DFT results

| Formula | Space group | Case | Method | Remark | Result |
|---|---|---|---|---|---|
| N2H4* → 2 NH2* on (CH3)3CN-precovered Mo(110) (1.7 (CH3)3CN/nm²) | - | periodic surface cell of 1.75 square nanometres | rev-vdW-DF2 | not checked against measurements | reaction energy at infinite separation of the adsorbed species -2.76 eV |
| InGaZnO4 | P2/m | N_O, Ga and Zn ordered in rows, charge -1, on the O site with 2 Ga at 1.90 Å and 2 Zn at 1.99 to 2.34 Å, atom: O with 2 Ga at 1.83 to 2.35 Å and 2 Zn at 1.93 to 2.01 Å, 2.8 Å from the defect | HSE06 ΔSCF on r2SCAN geometries | such values missed their lab check | oxygen 1s core-electron binding energy minus its value at the same site in the defect-free lattice -0.95 eV; O 1s core-level shift with respect to the site-averaged pristine bulk value -0.88 eV |
| bare (100) face of TiN | - | reaction RuO4 → RuO3* + O* at a full inhibitor layer of 1,3-dimethylimidazol-2-ylidene (bound by IMe → C5H7N2* + ½ H2; 3.4 per nm²), less one molecule per cell,, lateral cell area 1.78 nm², under 10 Pa of gas | transition-state theory on optB88-vdW//r2SCAN+rVV10 | not checked against measurements; from a constrained structure, not a true saddle; its electronic state is in doubt; other bonds change too; with estimated vibrations | log10 of the backward rate constant (s⁻¹) at 250 °C 3.2; decadic logarithm of the reaction probability per incident molecule at 250 °C 0.0 |
| polar orthorhombic Hf0.5Zr0.5O2 (space group 29) with cation-site Ca at 3.12% and compensating O vacancies on 1.56% of the O sublattice | - | zero stress, single Zr16Hf15CaO63 SQS, single domain, axis 1 ∥ long axis, axis 3 ∥ P (fluorite reference) | r2SCAN+rVV10 | not checked against measurements | e33 -1.38 C/m2; e31 -1.29 C/m2; e32 -1.62 C/m2; e15 -0.19 C/m2; e24 0.64 C/m2 |
| BC_ad → B_ad + Cad on ruthenium (0001) | - | - | r2SCAN+rVV10//rev-vdW-DF2 | not checked against measurements | reaction energy at infinite separation of the adsorbed species -0.24 eV |
| single adsorbed Cu atom on Cu(100) surface-alloyed with Sb to 25% of the top layer | - | - | r2SCAN+rVV10 | the adatom is metastable, as it's lower once it enters or rearranges the surface; the added element's arrangement is assumed | ΔEex (exchange with a surface atom) -0.892 eV |
| first transition state in the aqueous cleavage of the Si-F bond of Si(OH)2F-F by acid hydrolysis with H3O⁺ | - | 3 further explicit waters, etchant at 1 mol/L, associative path; at this point: Si-O forms | ωB97M-V/SMD//B3LYP-D4 | - | Si-F Wiberg bond order (bond to the leaving group) 0.62; intrinsic atomic orbital partial charge on the central silicon atom 2.06 e; IAO atomic charge on the departing F atom -0.59 e; WBI of the forming Si–O bond 0.11 |
| amorphous indium gallium zinc oxide with an atomic ratio of In:Ga:Zn = 2:1:2 | - | O atom (of a hydroxyl; neighbours Zn at 1.92 Å (which has 4 O), In at 2.18 Å (5 O); H at 0.990 Å; 0.99 Å from the defect) at interstitial H (charge +1; as a hydroxyl; nearest metals Zn at 2.4 Å, In at 2.5 Å, Ga at 2.5 Å, Ga at 2.5 Å and Zn at 2.6 Å) | r2SCAN with a full core hole | such values missed their lab check; a learned potential made the glass | ΔE_onset (O K-edge XAS, relative to the same atom without the defect) 1.31 eV; O K-edge XAS spectral centroid relative to that of the same atom in the absence of the defect 0.58 eV |
| interstitial H in amorphous In-Ga-Zn oxide (In:Ga:Zn = 3:2:1) | - | mean over samples | DD-PBE0 + transition-state theory with r2SCAN prefactors | a learned potential made the glass; the activation energy is too high, to judge by measurements | log₁₀(D / cm² s⁻¹) at 100 °C for EF = E_CBM, including trapping at q = -1 -17.5; log₁₀(D / cm² s⁻¹) at 200 °C for EF = E_CBM, including trapping at q = -1 -14.1; log₁₀(D / cm² s⁻¹) at 300 °C for EF = E_CBM, including trapping at q = -1 -11.9; log₁₀(D / cm² s⁻¹) at 400 °C for EF = E_CBM, including trapping at q = -1 -10.3 |
| product complex of the gas-phase protolysis CoCp(CO)2 + HI → CoI(CO)2 + CpH | - | singlet spin state | PW6B95-D3(BJ)//ωB97X-D3(BJ) | not checked against measurements | H_rel (298 K, separated reactants as zero) -19.9 kJ mol⁻¹ |
| water-induced Si–C bond scission in aqueous Si(NH2)3-CH2SiH3 (a molecular model of SiCN) | - | microsolvated by 3 additional waters, in pure water, associative channel | ωB97M-V/C-PCM//B3LYP-D4 | this method missed its lab check; probably overstates the barrier, as another protonated group would leave first | free energy of activation ΔG_act (25 °C, max. rise from reactants or any prior minimum, even off-path) 126.6 kJ mol⁻¹; per-bond log10 TST rate (rate in s⁻¹) in water alone at T = 25 °C -9.4 |
| gas-phase ion-pair formation e⁻ + MoCl5(NHMe2) → MoCl4(NHMe2)⁺ + Cl⁻ + e⁻ | - | - | PBE0-D3(BJ)//ωB97X-D3(BJ) | not checked against measurements | minimum energy thermochemically required for the reaction at 0 K 6.39 eV |
| SiMe3Cl adsorbed on chlorinated monoclinic HfO2(-111), with 2.3 terminal Cl and 6.9 bridging Cl per nm² | - | molecular adsorption, coverage 0.76 nm⁻² | r2SCAN+rVV10 | not checked against measurements | adsorbate binding energy Eb (more negative = stronger binding) -0.41 eV |
| isolated Se⁰–W⁰ atom pair | - | for the lowest-energy unrestricted determinant found | scalar-relativistic Hartree-Fock | unlike r2SCAN's | net number of unpaired electrons at 0.35 Å 2; net number of unpaired electrons at 0.5 Å 2; net number of unpaired electrons at 1.3 Å 2; net number of unpaired electrons at 1.4 Å 2; net number of unpaired electrons at 1.5 Å 2; net number of unpaired electrons at 1.6 Å 2 |
| atom of aluminum replacing scandium at the coincidence interface joining the (111) face of Al3Sc to the (0001) face of ruthenium | - | one antisite atom per 0.87 nm², matched at 3:13 surface cells, rotated by 16.1°, Ru strained by 2.7% and 2.7% | DFT (PBEsol) | the same calculation in r2SCAN missed its lab check; an idealized interface, with no sites tried inside the Ru; the conductor would break within itself first | Rice–Wang strengthening energy per antisite atom on the Al3Sc fracture surface (positive if strengthening, negative if embrittling) 0.50 eV |
| gas-phase ion-pair formation e⁻ + RhMe3 → RhMe2⁺ + CH3⁻ + e⁻ | - | - | CCSD(T)//ωB97X-D3(BJ) | not checked against measurements; a ground state's spin is unsure | minimum energy thermochemically required for the reaction at 0 K 10.49 eV |
| amorphous indium gallium zinc oxide with an atomic ratio of In:Ga:Zn = 1:3:2 | - | O atom (bonded to 1 In, 2 Ga and 1 Zn; 2.52 Å from the defect) at an O vacancy holding one H (charge +1; as H on metal; the missing O was bonded to 1 In and 2 Ga; nearest metals Ga at 1.8 Å, In at 2.1 Å, Ga at 2.8 Å, Ga at 3.2 Å and Ga at 3.2 Å) | r2SCAN meta-GGA | such values missed their lab check; a learned potential made the glass | ¹⁷O quadrupolar coupling constant C_Q 3.60 MHz; electric-field-gradient (EFG) asymmetry η 0.61 |
| amorphous ternary oxide containing gallium and zinc in a mole ratio of 1 to 5 | - | O atom (of a hydroxyl; neighbours Zn at 2.01 Å (which has 4 O), Zn at 2.09 Å (4 O), Zn at 2.18 Å (4 O); H at 0.969 Å; 0.97 Å from the defect) at interstitial H (charge +1; as a hydroxyl; nearest metals Zn at 2.6 Å, Zn at 2.7 Å, Zn at 2.8 Å, Zn at 3.0 Å and Zn at 3.0 Å) | LAK on r2SCAN geometries | such values missed their lab check; a learned potential made the glass; includes a lasting rearrangement of the glass | ¹⁷O quadrupolar coupling constant C_Q -6.50 MHz; electric-field-gradient (EFG) asymmetry η 0.30 |
| an isolated pair of neutral Mo and Au atoms | - | lowest electronic state found, head-on collision, by centre-of-mass energy | scalar-relativistic r2SCAN | not checked against measurements | classical turning point at 1 eV 1.974 angstrom; classical turning point at 3 eV 1.881 angstrom; classical turning point at 10 eV 1.700 angstrom; classical turning point at 30 eV 1.477 angstrom; classical turning point at 100 eV 1.205 angstrom; classical turning point at 300 eV 0.969 angstrom |
| formation of neutral [Ru(OH)2(H2O)4] and H⁺ from the [Ru(OH)(H2O)5]⁺ cation in water | - | - | ωB97M-V/SMD//B3LYP-D4 with 12 explicit outer waters | this method missed its lab check; the method's mean absolute error on like measurements is 1.6 log units | acid dissociation exponent at 25 °C 10.3; standard molar Gibbs energy of reaction at 25 °C 58.7 kJ mol⁻¹ |
| gas-phase dissociative electron attachment e⁻ + SeCl(SMe) → SeCl + SMe⁻ | - | - | r2SCAN-D4//ωB97X-D3(BJ) | not checked against measurements | minimum energy thermochemically required for the reaction at 0 K 0.76 eV |
| C migration along the Ti-terminated Rh(111)/TiN(111) coincidence interface | - | 16:13 coincidence cell, rotation angle 13.9°, TiN strained by -0.4% and -0.4% | DFT (PBEsol) | the same calculation in r2SCAN missed its lab check; an idealized interface | interstitial C energy relative to the most stable C site there 0.00 eV |
| amorphous indium gallium zinc oxide with an atomic ratio of In:Ga:Zn = 3:1:1 | - | O atom (bonded to 1 In and 2 Ga; 3.09 Å from the defect) at interstitial H (charge -1; as a hydroxyl; nearest metals Ga at 2.5 Å, In at 2.7 Å, In at 3.0 Å, In at 3.0 Å and In at 3.3 Å) | HSE06 on r2SCAN geometries | such values missed their lab check; a learned potential made the glass; it may ionize in a larger cell; metals trap two of the electrons, and in HSE06 such forms are almost never as stable as charge +1; includes a lasting rearrangement of the glass | ¹⁷O quadrupolar coupling constant C_Q 5.72 MHz |
| SiF2 adsorbed on α-cristobalite SiO2(101) with 2.4 × 10¹⁴ OSiMe3 and 2.4 × 10¹⁴ OH per cm² | - | molecular adsorption, coverage 0.61 nm⁻² | r2SCAN+rVV10 | distant slab atoms move, so it may depend on the cell's size; one of several forms of this termination; at best metastable, as a reacted form is lower in r2SCAN+rVV10 | Q_Bader(adsorbate), net -0.01 e; adsorbate-induced shift of the vacuum level 0.19 eV |
| KNbO3(001) thin-film capacitor (polar tetragonal P4mm phase) with VN(001) electrodes at zero bias (short circuit) | - | 17 cation planes thick, ending in KO, rock-salt VN strained to fit the film, abrupt single-domain model, polarity named as it started | PBEsol on r2SCAN+rVV10 geometries | the same calculation in HSE06 missed its lab check; the film lost most of its polarization as it relaxed; carriers spilled into the film in r2SCAN+rVV10, so barriers and fields reflect a pinned band edge, not the interface; rough, as the potential in the film isn't linear | electron barrier Φe at the interface with negative bound polarization charge -0.55 eV; Φn (P pointing toward the interface) -0.57 eV; depth of the valence-band maximum below the electrode Fermi level (P away from the interface) 2.05 eV; hole injection barrier at the electrode to which the polarization points 2.07 eV |
| amorphous In-Ga-Zn oxide (In:Ga:Zn = 1:2:1) | - | O atom (bonded to 2 Ga and 1 Zn; to 3 Ga and 1 Zn without the defect; 3.04 Å from the defect) at interstitial H (charge +1; as a hydroxyl; nearest metals Ga at 2.3 Å, Zn at 2.4 Å, Ga at 2.5 Å, Zn at 2.7 Å and Ga at 2.9 Å) | r2SCAN meta-GGA | not checked against measurements; a learned potential made the glass; without the cell's charged background, about 0.2 eV higher per unit of positive charge; with the core hole its sign may differ | initial-state O 1s core-level binding energy shift relative to the O average in the defect-free film -0.48 eV; defect-induced initial-state shift in the O 1s binding energy of the same atom 0.07 eV |
| gaseous WMe3 | - | name: trimethyltungsten | r2SCAN-D4//ωB97X-D3(BJ) | the doublet is spin-contaminated, so the true gap may differ much | ΔE_elec (doublet − quartet) 0.45 eV |
| gaseous SiH2(NSi2H6) | - | name: (disilylamido)dihydridosilicon | ωB97X-D3(BJ) | - | Si–H distance (center to ligand) 1.493 angstrom; Si–N distance (center to ligand) 1.735 angstrom; H-Si-H angle (at the central atom) 110 degrees; smallest H-Si-N angle (at the central atom) 107 degrees; largest H-Si-N angle (at the central atom) 110 degrees |
| aluminum- and yttrium-doped Pca2_1 Hf0.5Zr0.5O2 with the two dopants on 3.12% and 3.12% of the cation sites respectively and 1.56% of the O sites vacant for charge compensation | - | zero stress, single Hf15Zr15AlYO63 SQS, single domain, axis 1 ∥ long axis, axis 3 ∥ P (fluorite reference) | HSE06 hybrid DFT | not checked against measurements | elastic stiffness C44 84 GPa; elastic stiffness C55 68 GPa; elastic stiffness C66 111 GPa |
| wet-etch step in which H2SO4 in water breaks the Ta-O bond of the Ta2O5 cluster model TaO(OH)2-OTaO(OH)2 | - | 3 additional explicit water molecules, 1 M preassociated etchant, incoming ligand binds to the metal first | ωB97M-V/C-PCM//B3LYP-D4 | this method missed its lab check; in ωB97M-V/SMD it lies below a neighboring minimum, so is no barrier from that side; includes the metal's uptake of water; the metal may hold too few waters; forms with a further bridge, which can be much lower, were left out | G(TS3, H transfer) − G(isolated reactants) at 25 °C -131.5 kJ mol⁻¹ |
| gas-phase reaction AlCl2(NHtBu) → AlCl2 + NHtBu | - | - | a collision-limit estimate on ωB97M(2)//PBE0-D3(BJ) | not checked against measurements | log10 of an upper bound on the high-pressure rate constant in s⁻¹ at 200 °C -26.7; log10 of an upper bound on the high-pressure rate constant in s⁻¹ at 300 °C -18.5; log10 of an upper bound on the high-pressure rate constant in s⁻¹ at 400 °C -12.8 |
| 4H-SiC | P6_3mc | C_Si-H_i associate, minimum-energy configuration at every charge state | DD-r2SCAN | not checked against measurements | min eig(Pij), elastic dipole tensor, q = +1, EF − E_VBM = 0 (positive for expansion) -15.9 eV; P2 (principal elastic dipole components ordered P1 ≤ P2 ≤ P3, positive = expansive), q = +1, EF = E_VBM -9.8 eV; largest eigenvalue of the defect force-dipole tensor at charge +1, with the Fermi level at the valence band edge (positive when the defect expands the lattice) 10.1 eV |